Ca2CdZnSe2S2 (space group Pmm2), 1 + 1 superlattice; HSE06; calculated band gap: 2.67 eV
CoNiCuSn (space group #38), 1/1 SL; r2SCAN; calculated band gap: 0.00 eV
ZrNi2Si2 (space group #139); HSE06; calculated band gap: 0.00 eV
La2Y2Mg2AlGa (space group #28), 2/2 SL; WC; calculated band gap: 0.00 eV
Mg2YGe2 (space group #139); HSE06; calculated band gap: 0.00 eV
W2Ag2CuAl3 (space group P4mm); PBEsol; calculated band gap: 0.00 eV
AgCu2 (space group #63); HISS; calculated band gap: 0.00 eV
Ti4IrCu (space group P4/mmm); PBEsol; calculated band gap: 0.00 eV
AgRhCo (space group #25); LDA; calculated band gap: 0.00 eV
La2AgPb (space group #225); r2SCAN; calculated band gap: 0.00 eV
Sr2LiCuP2 (space group #25), 1/1 SL; TPSS; calculated band gap: 0.00 eV
rock-salt CaO (space group #225); GW (G0W0@r²SCAN); calculated band gap: 6.18 eV; vs measured: band gap = 7.03 eV